Q: What does LAK ΔSCF on r2SCAN geometries give for a Ga atom (with a share of the trapped electrons; neighbours O at 1.90, 1.90 and 1.91 Å; nearest metal Zn at 2.49 Å; 1.42 Å from the defect) at an O vacancy (charge 0; the missing O was bonded to 2 Ga and 2 Zn; nearest metals Ga at 1.4 Å, Zn at 1.6 Å, Zn at 2.3 Å, Ga at 2.4 Å and Zn at 3.5 Å) in a-InGaZnO4 (remark: not checked against measurements; a learned potential made the glass)?
A: The Ga 2p XPS binding energy shift vs. the mean over Ga atoms in the defect-free film is -0.40 eV.